Calculations on LaB9 [P-3m1] with r2SCAN+rVV10 yield a net magnetization of 0.00 μB per atom. With r2SCAN+U, we obtain for Co2Pt3O8 [R-3m] a net magnetization of 0.00 μB per atom. With r2SCAN, we obtain for CoNiSi [P63/mmc] a net magnetization of 0.00 μB per atom. With HSE06, we obtain for CuNbWO6 [R3] a net magnetization of 0.00 μB per atom. Calculations on Li3NbO4 [I-42m] with HSE06 yield a net magnetization of 0.00 μB per atom. With r2SCAN, we obtain for Ca5Ta4O15 [P321] a net magnetization of 0.00 μB per atom. Calculations on LiMg3Ga3Te8 [P-4] with r2SCAN yield a net magnetization of 0.00 μB per atom. Calculations on Cs2Li7Sb3 [R3m] with r2SCAN+rVV10 yield a net magnetization of 0.00 μB per atom. Calculations on Sc4Ti9C11 [C2/m] with r2SCAN (remark: the magnetic order is undecided) yield a net magnetization of 0.07 μB per atom. With r2SCAN, we obtain for Pt5Ge2 [C2/c] a net magnetization of 0.00 μB per atom. Calculations on Cd3Zn7Cl16 [P-1] with r2SCAN+rVV10 yield a net magnetization of 0.00 μB per atom. Calculations on Mg4Ag11Be [Pm-3m] with r2SCAN yield a net magnetization of 0.00 μB per atom. Calculations on KSbS2 [C2/c] with HSE06 yield a net magnetization of 0.00 μB per atom. Calculations on Fe2OsRh [Fm-3m] with r2SCAN yield a net magnetization of 0.00 μB per atom. With r2SCAN+rVV10, we obtain for NaBiO3 [C2/m] a net magnetization of 0.00 μB per atom. With r2SCAN, we obtain for Ga4As2O9 [P-4n2] a net magnetization of 0.00 μB per atom. Calculations on BaMg2PtCu [P4/nmm] with r2SCAN yield a net magnetization of 0.00 μB per atom. With r2SCAN, we obtain for Nb2O5 [P2_12_12] a net magnetization of 0.00 μB per atom. With r2SCAN, we obtain for La2LuZr4S10 [Cmcm] a net magnetization of 0.00 μB per atom. With r2SCAN, we obtain for Sc6Hf3Ge2C6 [C2/m] a net magnetization of 0.00 μB per atom. With r2SCAN, we obtain for In17PaMo2TcO36 [P1] (remark: the magnetic order is undecided) a net magnetization of 0.05 μB per atom. Calculations on Sr2Nb2SiO7 [Pmc2_1] with r2SCAN yield a net magnetization of 0.00 μB per atom. With r2SCAN+rVV10, we obtain for CdVO3Cl [Pnma] a net magnetization of 0.00 μB per atom. With r2SCAN, we obtain for ZrHgCd [Pnma] a net magnetization of 0.00 μB per atom.